DFT results

Crystal  Symmetry  System  Theory  Remark  Result
Si5C3  P3m1  -  DFT (PBEsol)  -  density of states within about 0.4 eV of the Fermi level 0.226 states/eV per atom
SnSi6C2Ge5  R3m  -  HSE06 hybrid DFT  -  density of states within about 0.4 eV of the Fermi level 0.032 states/eV per atom
Ba2MnB2O6  C2/m  (010) surface, 8.0 Å film  HSE06 hybrid DFT  not the ground state  net moment 0.5 μB per atom
ScZrSnC  P-6m2  -  DFT-LDA  -  density of states within about 0.2 eV of the Fermi level 0.342 states/eV per atom
AuSnSb  P213  -  PET-OMat-S (machine-learned potential)  -  longitudinal speed of sound in a polycrystal 3.143 km/s; transverse speed of sound in a polycrystal 1.286 km/s; elastic Debye temperature 146.9 K
Sr2Pd4ZnP3  P-4m2  Cu substituting for Pd (site 1 of 3), 1 in 16  r2SCAN meta-GGA  -  density of states within about 0.4 eV of the Fermi level 0.434 states/eV per atom
TaAl7  Fm-3m, cubic  -  DFT (PBEsol)  -  density of states within about 0.4 eV of the Fermi level 0.614 states/eV per atom
TaNbPd  P4/nmm, tetragonal  -  WC  doubtful: it includes the strain energy of another functional's geometry  energy of formation -0.3 eV per atom
BiIn3S6  P21/m, monoclinic  -  r2SCAN meta-GGA  -  mean electron mass 0.48 electron masses
InAl2N2As  Cm, monoclinic  -  optB88-vdW  -  density of states within about 0.4 eV of the Fermi level 0.057 states/eV per atom
orthorhombic Cu2GeSe3  -  Si replacing Cu, 1 in 10  HSE12  doubtful: the average over energy may be far from the value at the Fermi level itself, and can even change the other way  density of states within about 0.4 eV of the Fermi level 0.090 states/eV per atom
ordered Hf0.25Ti0.25Zr1.5Pd  I4mm, tetragonal  -  DFT (PBEsol)  -  density of states within about 0.4 eV of the Fermi level 0.733 states/eV per atom; shear modulus (Hill average) 52.86 GPa; Young's modulus (Hill average) 140.7 GPa; highest zone-centre vibration of the computed cell 241.0 cm⁻¹; energy of mixing from HfZr3Pd2 and TiZr3Pd2 in the P4mm structure 4.716 meV/atom; Poisson's ratio (Hill average) 0.331
Zn4P6N12Se  I-43m, cubic  neutral Se-on-P antisite defect, 46-atom cell, from the pure elements  DFT-LDA  doubtful: it includes the strain energy of another functional's geometry  defect formation energy 7.4 eV
Hf4Co7Ge6  Im-3m, cubic  Ta replacing Hf, 1 in 8  r2SCAN+SOC  -  density of states within about 0.4 eV of the Fermi level 0.540 states/eV per atom
SrLa2AlO  P4/mmm, tetragonal  neutral Sr-on-Al antisite defect, 30-atom cell  HSE06 hybrid DFT  -  density of states within about 0.4 eV of the Fermi level 0.552 states/eV per atom
Ba2MgZn3Ga4  C222  Co substituting for Zn (5-fold site), 1 in 9  DFT (PBEsol)  -  substitution energy 0.7 eV
MgAg5Ga6  C2/m, monoclinic  neutral vacant Ga site (site 2 of 2), 36-atom cell, from the pure elements  r2SCAN meta-GGA  doubtful  defect formation energy 0.3 eV
ordered Hg0.5Zn0.5S  R3m, rhombohedral  neutral Hg-on-Zn antisite defect, 28-atom cell  r2SCANh  -  computed widest gap near the Fermi level 1.256 eV; computed gap between filled and empty levels 1.256 eV
TiTaW2  P-3m1, trigonal  neutral vacant W site (next to 4 Ti and 4 W), 36-atom cell  r2SCAN meta-GGA  -  mean outward shift of the defect site's first shell of neighbours -0.056 Å; largest shift of a host atom 0.125 Å
ordered HfTa0.5Nb0.5C2  I4/mmm, tetragonal  Si replacing C (next to 4 Hf, 1 Nb and 1 Ta), 1 in 16  MACE-MPA-0 (machine-learned potential)  -  substitution energy 3.6 eV
Ce4N2Se3  C2/c, monoclinic  -  DFT (PBEsol)  -  shortest distance between two atoms 2.281 Å
Ba4Pt4Ga6SnPb  P1, triclinic  -  DFT-LDA  doubtful: it includes the strain energy of another functional's geometry  energy of formation -0.7 eV per atom
La4RuAu  C2/c, monoclinic  (100) surface, 8.3 Å film  vdW-DF2  -  density of states within about 0.2 eV of the Fermi level 1.313 states/eV per atom
ScAg8  I4/mmm, tetragonal  neutral vacant Ag site (next to 11 Ag and 1 Sc), 27-atom cell, Ag-rich  r2SCAN+SOC  doubtful: it includes the strain energy of another functional's geometry  defect formation energy 0.8 eV
AcZnAsO  P4/nmm, tetragonal  -  TASK  -  mean electron mass 0.23 electron masses
Ti2WAl  P4/mmm, tetragonal  -  PET-MAD-S 1.6 (machine-learned potential)  -  volume 16 Å³ per atom
In2AlN2As  Imm2, orthorhombic  Hg replacing In, 1 in 10  DFT (PBEsol)  -  substitution energy 1.6 eV
Ba2CaReO6  I4/m, tetragonal  (100) surface, 8.8 Å film  DFT (PBEsol)  -  work function 2.9 eV
W2MoVO8  Cmmm  (010) surface, 6.8 Å film  r2SCAN meta-GGA  doubtful  computed band gap 0.0 eV
pyrochlore Lu2Zr2O7  Fd-3m, cubic  -  MACE-MPA-0 (machine-learned potential)  -  bulk modulus 166 GPa
LiSn3BiTe5  R3m, rhombohedral  (11-20) surface, 8.8 Å film  HSE06 hybrid DFT  -  computed band gap 1.1 eV
LaZn2GaGe  P4/nmm  neutral Ge vacancy, 40-atom cell, from the pure elements  r2SCAN+D3(BJ)-ATM+SOC  -  defect formation energy 1.8 eV